Computed values

mBEEF predicts that the (11-20) face of rhombohedral SrNiSi2 (strontium nickel silicide) (space group R3m) (film thickness 7.8 Å) has a density of states within about 0.2 eV of the Fermi level of 0.486 states/eV per atom.
DD-PBE0 gives Sb_Si in triclinic SiSTe (space group P-1) (1 of 12 replaced) (remark: doubtful) a net spin moment of the cell of 1 μB.
GGA-PBEsol gives Si_W in monoclinic ZnWO4 (1 of 4 replaced) a net spin moment of the cell of 2 μB and a largest spin moment on one atom of 0.517 μB.
HSE06 hybrid DFT gives Se_Te (q = 0) (site 6 of 6) in monoclinic Sn3Ge4SeTe6 (space group Cm) (relative to the pure elements, supercell of 42 atoms) (remark: doubtful: it includes the strain energy of another functional's geometry) a formation energy of -0.24 eV.
mBEEF predicts that a (100) slab of TaGeSb (~7 Å thick, indexed on the ordered crystal's axes, outermost Ta replaced by Nb) has a density of states within about 0.2 eV of the Fermi level of 0.761 states/eV per atom.
GGA-PBEsol gives Ni substituting for Mg in MgO (space group Fm-3m) (1 in 27) a net spin moment of the cell of 2 μB and a largest spin moment on one atom of 1.550 μB.
r2SCAN meta-GGA gives Bi substituting for Sb in famatinite Cu3SbS4 (space group I-42m) (1 in 4) a lattice constant a of 5.387 Å, a lattice constant c of 10.80 Å, a mean distance from the doped site to its 4 nearest neighbours of 2.608 Å and a change in volume per atom of 1.165 %.
PET-OMat-S (machine-learned potential) predicts that the tetragonal intermetallic BaCaLa(100) surface (space group P4/nmm) (film thickness 9.8 Å) has a surface energy of 0.42 J/m2.